{"formula": "amorphous Ga-Zn oxide (Ga:Zn = 1:5)", "case": "O atom (bonded to 4 Zn; 2.82 Å from the defect) at an O vacancy (charge 0; the missing O was bonded to 1 Ga and 2 Zn; nearest metals Zn at 1.6 Å, Zn at 1.6 Å, Ga at 1.6 Å, Zn at 3.2 Å and Zn at 3.4 Å)", "xc": "LAK on r²SCAN geometries", "remark": "such values missed their lab check; a learned potential made the glass", "quadrupole coupling C_Q of ¹⁷O [MHz]": 2.06}
{"formula": "subsurface interstitial N under the Si-terminated tetragonal WSi2(112) surface", "case": "the most weakly bound atom of an adsorbed layer of 9.7 N atoms/nm² (8 per cell), with the others left on the surface, most stable site 2.15 to 4.3 Å deep", "xc": "BEEF-vdW on rescaled rev-vdW-DF2 geometries", "remark": "the same calculation in rev-vdW-DF2 missed its lab check on pure metals; the layer reconstructs the surface, and other reconstructions may be lower; reference state: metastable, as a structure with one of the layer's atoms under the surface lies lower", "energy relative to N on the surface [eV]": 2.73}
{"formula": "niobium disilicide", "sg": "No. 180", "case": "freestanding 1.08-nm-diameter nanowire oriented along the [2-1-10] direction, 30 atoms per repeat, as Nb10Si20, 300 K, current along the wire", "xc": "RPBE on rescaled r²SCAN geometries", "remark": "not checked against measurements; partly reconstructed from the ideal cut; functionals differ widely on its moments; its moments gain little, and may vanish with more k-points; very sensitive to the Fermi level", "ballistic conductance (Fermi level shifted by -0.2 eV) [G₀]": 2.94, "ballistic conductance (Fermi level shifted by -0.1 eV) [G₀]": 3.06, "ballistic conductance (Fermi level shifted by +0.1 eV) [G₀]": 3.31, "ballistic conductance (Fermi level shifted by +0.2 eV) [G₀]": 3.11}
{"formula": "reaction Ti(cyclo[CCHCHCHCHCH])* → Ti* + cyclo[CCHCHCHCHCH]* on Si/Ti-terminated C54-TiSi2(131) (axes a < b < c)", "xc": "optB88-vdW//rev-vdW-DF2", "remark": "the same calculation in rev-vdW-DF2 missed its lab check", "activation barrier from the adsorbed reactant [eV]": 1.59}
{"formula": "Al(C2H5)3 on PF3-covered, Al-terminated RuAl(100) (PF3 coverage 1.9 nm⁻²)", "case": "1.07 nm² cell", "xc": "rev-vdW-DF2", "remark": "an adsorbed state may be short-lived", "net Bader charge on the adsorbate [e]": -0.27, "work function change on adsorption [eV]": -0.53, "highest harmonic wavenumber of the adsorbate [cm-1]": 3013}
{"formula": "gaseous Ti(NCO)(NMe2)3", "case": "name: tris(dimethylamido)(isocyanato)titanium", "xc": "binary-encounter-Bethe (BEB) theory on Hartree-Fock orbitals with an ωB97M-V threshold", "remark": "not checked against measurements", "total electron-impact ionization cross section at 10 eV [Å²]": 0.941, "total electron-impact ionization cross section at 12 eV [Å²]": 2.06, "total electron-impact ionization cross section at 15 eV [Å²]": 4.31, "total electron-impact ionization cross section at 20 eV [Å²]": 10.2, "total electron-impact ionization cross section at 30 eV [Å²]": 19.8, "total electron-impact ionization cross section at 50 eV [Å²]": 28.3}
{"formula": "hydroxylated monoclinic ZrO2(001), with 7.5 bridging OH per nm², after adsorbing 5.6 HCl per nm²", "case": "1.07 nm² cell", "xc": "r²SCAN+rVV10", "remark": "a rebuilt layer, which a real surface needn't reach; from a provisional projection", "mean Cl-Zr ICOHP (added Cl bonded to 1 Zr) [eV]": -2.98, "mean Cl-Zr bond order ICOBI (added Cl bonded to 1 Zr)": 0.49}
{"formula": "strontium fluoride", "sg": "No. 225", "case": "fluorite-type structure, in shear on (001) along [100], other stresses relaxed", "xc": "HSE06 on r²SCAN geometries", "remark": "the same calculation in r2SCAN missed its lab check; in r2SCAN an instability sets in before the peak", "ideal shear strength (estimated at r2SCAN's peak strain) [GPa]": 9.84}